First-principles data

Crystal & Space group & System & Method & Remark & Result \\
\hline
MgHg3Se3Te & No. 156 & - & v2-sregTM & - & theoretical band gap 0.00 eV \\
ScLiZnAl & F-43m & - & GGA-PBEsol & - & bulk modulus 74 GPa \\
ScSbS2 & No. 1 & - & rev-vdW-DF2 & - & formation energy -1.37 eV/atom \\
V6AlGe & Amm2 & - & TM & doubtful: the cell isn't fully relaxed & density of states within about 0.2 eV of the Fermi level 0.740 states/eV per atom \\
B2CTe & No. 122 & - & GGA-PBEsol & without LO-TO splitting & highest zone-center phonon frequency 869 cm-1 \\
Zr2GaC & No. 166 & - & GGA-PBEsol & - & lowest optical phonon at the zone centre (negative if imaginary) 122.6 cm⁻¹; resistivity from phonons at 300 K (in the basal plane) 15.74 μΩ cm; resistivity from phonons at 300 K (along c) 50.76 μΩ cm; electron-phonon coupling constant λ 0.320; electrons' mean free path at 300 K 8.703 nm \\
SrAgIn & Imm2 & - & AM05 & - & density of states within about 0.2 eV of the Fermi level 0.562 states/eV per atom \\
Ba2RuTlO6 & No. 225 & - & MACE-MPA-0 (machine-learned potential) & not the ground state & formation energy -1.78 eV/atom \\
AgCd2AlTe4 & No. 121 & (001) plane strained biaxially by +3%, remaining dimensions unchanged & PET-OMAD-S (machine-learned potential) & - & energy relative to the unstrained cell 15.78 meV/atom; mean in-plane stress, positive in tension 2.441 GPa \\
Zr2VTiSi4 & No. 6 & - & MACE-MPA-0 (machine-learned potential) & - & shear modulus (Hill average) 87.27 GPa; Young's modulus (Hill average) 216.9 GPa; Poisson's ratio (Hill average) 0.243; longitudinal speed of sound in a polycrystal 7.076 km/s; transverse speed of sound in a polycrystal 4.125 km/s; elastic Debye temperature 541.4 K \\
Rb2MnBr4 & No. 139 & - & GGA-PBEsol & not the ground state; without LO-TO splitting & highest zone-center phonon frequency 158 cm-1 \\
K2Ag2Cd2SeS3 & P1 & - & GGA-PBEsol & - & mean electron effective mass 0.42 m_e \\
SrZrN2 & No. 166 & - & MACE-MPA-0 (machine-learned potential) & - & volume 14.7 Å³/atom \\
V2Al & Cmcm & +2% biaxial strain in the (010) plane & GAM & - & volume 14.1 Å³/atom \\
CsRbK2O4 & No. 5 & - & GGA-PBEsol & - & formation energy -1.08 eV/atom \\
BaYAu2 & P4/mmm & - & HSE & - & mean Fermi velocity 5.430 10⁵ m/s \\
WRuIr2 & No. 38 & - & PET-OMat-S (machine-learned potential) & without LO-TO splitting & highest zone-center phonon frequency 236 cm-1 \\
Rh2Sn3Pb & Fmm2 & at 12 GPa & r²SCAN & - & density of states within about 0.2 eV of the Fermi level 0.350 states/eV per atom \\
Mg2Ge & No. 62 & - & TASK & - & density of states within about 0.4 eV of the Fermi level 0.065 states/eV per atom \\
RbLiAg2Te2 & No. 164 & - & r²SCAN & - & volume 28.1 Å³/atom \\
CoRu3 & No. 12 & - & GGA-PBEsol & - & volume 12.6 Å³/atom \\
AgIn2Sn & No. 99 & - & HSE & - & density of states within about 0.2 eV of the Fermi level 0.348 states/eV per atom; shear modulus (Hill average) 8.41 GPa; Young's modulus (Hill average) 23.83 GPa; elastic constant C11 54.89 GPa; elastic constant C12 49.41 GPa; elastic constant C13 39.68 GPa \\
NaK3Br4 & No. 65 & - & r²SCAN & - & hole mass (harmonic mean over directions) 1.328 m_e; highest zone-centre vibration of the computed cell 156.4 cm⁻¹ \\
Ba4LaNd3N4 & No. 107 & - & GGA-PBEsol & - & density 5.702 g/cm³; mean distance to the nearest neighbour 2.784 Å; lattice constant a 6.244 Å; lattice constant c 17.58 Å; mean distance from La to its 4 nearest neighbours 2.425 Å; mean distance from Nd to its 4 nearest neighbours 2.341 Å \\